First-principles data

With revPBE+D3, we obtain for hexagonal Ce₃Ga₃Ge₂O₁₀S₃ in P-62c, no. 190 an E_form of -2.1 eV/atom.
With HSE06+D3, we obtain for orthorhombic potassium metavanadate (KVO₃) in Pbcm, no. 57 a static dielectric constant κ of 11. As measured, KVO3 (Pbcm) has a static permittivity of 9.5 (single crystal, along Z).